DFT results

Compound  Space group  Case  experiment  Theory  Result
MoTiSeTe3  P3m1  -  -  r²SCAN+rVV10  lattice constant a 3.570 Å; lattice constant c 13.76 Å; density 6.621 g/cm³; mean distance to the nearest neighbour 2.689 Å
Cu3N  Pm-3m  -1.5% uniaxial strain along [111]  unstrained Cu3N (Pm-3m): density 5.84 g/cm³ (298 K); unstrained Cu3N (ReO3 type, Pm-3m): a = 3.807 Å  hybrid DFT (HSE06)  lattice constant a 3.815 Å; density 6.121 g/cm³; mean distance to the nearest neighbour 1.908 Å; shortest distance from N to its first shell of neighbours 1.908 Å; longest distance from N to its first shell of neighbours 1.908 Å; mean transverse strain 0.625 %
potassium scandium cadmium fluoride (KScCdF6)  P312  -  -  r²SCANh  volume 17.2 Å³/atom
MgScHf intermetallic  P3m1  -  -  hybrid DFT (HSE06)  volume 23.6 Å³/atom
BeSnPAs  Cc  -  -  PET-OMat-S (machine-learned potential)  bulk modulus 66 GPa
tin titanium sulfide (SnTi2S6)  C2/m  constrained to the SnTi2Se6 lattice  -  hybrid DFT (HSE06)  calculated smallest direct gap 1.806 eV
potassium silver iridium chloride (K2AgIrCl6)  P-3m1  -  -  DFT (LDA)  hole mass (harmonic mean over directions) 1.914 m_e
copper tin silicide (Cu8SnSi)  P4/m  -  -  optPBE-vdW  highest zone-centre vibration of the computed cell 256.3 cm⁻¹; energy of mixing from Cu4Si and Cu4Sn in the I4/m structure 4.344 meV/atom